Calculated properties

compound & symmetry & method & net magnetic moment [μB per atom] \\
\hline
Ni$_2$FeSn & Fm$\bar{3}$m & DFT-PBE & 0.82 \\
cubic CaTiO$_3$ & Pm$\bar{3}$m & r2SCANh & 0.00 \\
EuGd$_2$S$_4$ & I$\bar{4}$2d & DFT-PBE & 1.00 \\
KNiCl$_3$ & P6$_3$/mmc & r2SCAN+U & 0.00 \\
Sr2AuN & Cmcm, #63 & DFT-PBE & 0.00 \\
Na$_2$FeO$_3$ & P$\bar{1}$ & DFT-r2SCAN & 0.00 \\
ScMoF$_6$ & P4/mbm & DFT-PBE & 0.00 \\
Cr$_2$CoNiAs$_4$ & Pmna & DFT-PBE & 0.00 \\
WReCo2Si2 & Imm2 & DFT-r2SCAN & 0.00 \\
CsCdBr3 & Pm-3m & DFT-PBE & 0.00 \\
Hf$_4$CoP & P6$_2$22 & DFT-r2SCAN & 0.00 \\
V5Pd & P6322 & DFT-PBE & 0.00 \\